{"formula": "cubic perovskite strontium titanate", "case": "cerium substitutional on titanium", "xc": "DD-RSH-CAM", "remark": "this charge state isn't settled", "closest cerium–oxygen distance, charge state +2 [Å]": 2.10, "off-center distance of the Ce dopant, charge state +2 [Å]": 0.13}